According to r²SCAN+rVV10, a free-standing (110) film of 6 cation layers cut from monoclinic (P21/c) HfO2 (bare) (remark: not checked against measurements) has a cation sublattice layer spacing L1–L2 (L1 at the surface, both faces averaged) of 1.243 Å, a cation sublattice layer spacing L2–L3 (L1 at the surface, both faces averaged) of 2.280 Å and a cation sublattice layer spacing L3–L4 (L1 at the surface, both faces averaged) of 1.375 Å. At the r²SCAN+rVV10 level, a Pca2_1 Hf0.5Zr0.5O2 (011) slab in vacuum (8 cation layers) (polar axis c, Hf and Zr in alternate planes, with 2 × (O replaced by 2 F) on each face per 37 Å² cell) (remark: not checked against measurements) shows a d_1,2 (cation layers numbered from the P+ surface) of 1.667 Å, a d_2,3 (cation layers numbered from the P+ surface) of 1.845 Å, a d_3,4 (cation layers numbered from the P+ surface) of 1.778 Å, a d_4,5 (cation layers numbered from the P+ surface) of 1.821 Å, a d_5,6 (cation layers numbered from the P+ surface) of 1.776 Å and a d_6,7 (cation layers numbered from the P+ surface) of 1.801 Å. According to r²SCAN+rVV10, a free-standing (011) film of 8 cation layers cut from polar orthorhombic (Pca21) ZrO2 (polar axis c, with 4 H2O taken up on each face and 1 × (H⁺ taken off on the positive face and H⁺ added on the negative face) per 38 Å² cell) (remark: not checked against measurements) has a d_1,2 (cation layers numbered from the P+ surface) of 1.663 Å, a d_2,3 (cation layers numbered from the P+ surface) of 1.854 Å, a d_3,4 (cation layers numbered from the P+ surface) of 1.773 Å, a d_4,5 (cation layers numbered from the P+ surface) of 1.801 Å, a d_5,6 (cation layers numbered from the P+ surface) of 1.789 Å and a d_6,7 (cation layers numbered from the P+ surface) of 1.806 Å.